Σ3(112) grain boundary in Mo with S at both interstitial site 1 and the roomy substitutional site (3-fold supercell) by PET-MAD (a learned potential) → average segregation energy per defect -0.872 eV, grain boundary excess energy -0.179 J/m^2, excess volume ΔV/A 0.856 Å
Mo Σ5(310) GB with two C interstitials (sites 1 and 2) by PET-MAD (a learned potential) → average segregation energy per defect -1.83 eV, grain boundary excess energy -2.09 J/m^2, excess volume ΔV/A 0.751 Å
a Σ7(123) grain boundary in Cu with S in hole 1 and S in hole 2 by r²SCAN → average segregation energy per defect -1.18 eV, excess volume ΔV/A 1.63 Å, RA product 1.506 fΩ m²
Ru grain boundary on (112̄1) with its tightly packed Ru atom replaced by S by PET-MAD (a learned potential) → average segregation energy per defect 0.178 eV, grain boundary excess energy 0.816 J/m^2, excess volume ΔV/A 0.705 Å